According to DFT-PBEsol, TaCrN2 [P-6] (remark: doubtful: it includes the strain energy of another functional's geometry) has a formation energy of -0.95 eV per atom.
At the DFT-r2SCAN level, LiLaTi2O6 [I-42m] (at 9 GPa) (remark: doubtful) shows a hole mass (harmonic mean over directions) of 2.677 m_e.
At the DFT-PBE level, Ge2Sb2Te5 [Cm] (+1% biaxial strain in the (001) plane) shows a computed band gap of 0.00 eV. As measured, unstrained Ge2Sb2Te5 (phase not stated) has an optical gap of 0.5 eV (polycrystal, optical absorption).
According to DFT-PBE, ZrNiGe2 [Pmn21] (+1.5% biaxial strain in the (001) plane, other dimensions held) has a density of states within about 0.2 eV of the Fermi level of 0.446 states/eV per atom, an energy relative to the unstrained cell of 5.316 meV/atom and a mean in-plane stress, positive in tension of 3.464 GPa.
According to PBE+D3, AgCd2AlS4 [Pmn21] has a computed smallest direct gap of 1.518 eV.
At the DFT (LDA) level, an ultrathin sheet of Li4OI2 (in-plane strain: +1.5%, biaxial) shows an ionization potential of 6.34 eV.
At the DFT-r2SCAN level, InGa4As5 [I-4] shows a hole mass (harmonic mean over directions) of 0.099 m_e, a shear modulus (Hill average) of 43.13 GPa, a Young's modulus (Hill average) of 107.2 GPa, an elastic constant C11 of 118.5 GPa and an elastic constant C12 of 41.16 GPa.
At the SevenNet-0+D3(BJ) (machine-learned potential) level, Cd2SSe [R3m] (+1% biaxial strain in the (0001) plane) (remark: without LO-TO splitting) shows a highest zone-center phonon frequency of 249 cm⁻¹.
At the DFT-PBEsol level, ordered In0.75Ga0.25P [P-43m] (uniaxially strained by -1% along [111]) shows a lattice constant a of 5.757 Å, a density of 4.684 g/cm³, a mean distance to the nearest neighbour of 2.435 Å, a shortest distance from Ga to its first shell of neighbours of 2.374 Å, a longest distance from Ga to its first shell of neighbours of 2.385 Å and a mean transverse strain of 0.230 %.
At the MACE-MPA-0 (machine-learned potential) level, PtPdNi2Ge4 [Pm] (-2.4% isotropic strain within the (001) plane) shows an energy relative to the unstrained cell of 9.892 meV/atom and a mean in-plane stress, positive in tension of -4.463 GPa.
According to DFT-PBEsol, In2Ga4As5Sb [P3m1] (uniaxially strained by +1% along [11-20]) has an energy relative to the unstrained cell of 0.623 meV/atom and a uniaxial stress, positive in tension of 0.841 GPa.
At the MACE-MPA-0 (machine-learned potential) level, In6PAs5 [P3m1] shows a bulk modulus of 55 GPa.
At the LDA (VWN) level, TiS2 [P-3m1] shows a density of states within about 0.2 eV of the Fermi level of 0.207 states/eV per atom and a mean Fermi velocity of 3.561 10⁵ m/s.
At the optB88-vdW level, Ni6GeSi [P4/mmm] (remark: doubtful) shows a density of states within about 0.2 eV of the Fermi level of 0.485 states/eV per atom.
At the DFT-PBEsol level, ordered Ga0.5Al0.5As0.5Sb0.5 [R3m] (+1% isotropic strain within the (10-10) plane) shows a computed band gap of 0.27 eV.
According to DFT-HSE06, Ba2HgH6 [I4/mmm] has a computed band gap of 1.03 eV.